Compound, Space group, Case, Functional, Remark, Result
Ti8O, P-3m1, (0001) surface, r2SCAN, "on the Ti side of (0001), next to Ti", "r²SCAN barrier height E_b for dissociative chemisorption of gaseous CH₄ 0.188 eV; DFT-r2SCAN transition-state energy for bond cleavage in CH₄ 0.19 eV; E_ads(dissociated CH₄, adjacent fragments, r2SCAN) -1.94 eV"
Cd2 Hg2 Mg1 Te5, I4̄m2, (100) slab, "HSE06, as a correction to r2SCAN+rVV10", -, ionisation potential at the HSE06 level 5.49 eV; EA (HSE06) 4.34 eV
FeCo7, Fm-3m, dilute Pt solute, r2SCAN, -, solution enthalpy ΔH_sol of platinum -0.29 eV; Pt solution enthalpy at saturation 0.18 eV; ΔV_rel(Pt) 5.2 Å³
Ca2 Mo1 O6 Ta1, P2₁/c, -, r2SCAN+U+rVV10, -, weighted surface energy γ̄ (Wulff shape) 1.74 J m⁻²; relative area of the most exposed facet family in the Wulff construction 23 %; Wulff shape flatness 1.025; elongation of the equilibrium crystal shape 1; ECS sphericity 0.94; nanoparticle formation energy (size 5 nm) -2.936 eV atom⁻¹